At the HSE06 level, Ba2MgCd3Ge4 (space group C222) shows a volume of 25.0 Å^3/atom.

At the r2SCAN level, monoclinic RbAlS2 (space group C2/c) shows a harmonic average of the effective mass of holes over crystal directions of 1.690 m_0.

At the MACE-MPA-0 (machine-learned potential) level, tetragonal Co4NiAu (space group P4/mmm) shows an incompressibility of 182 GPa.

At the PBEsol level, CsCdTlF4 (space group I4mm) shows an electron effective mass of 0.59 m_0.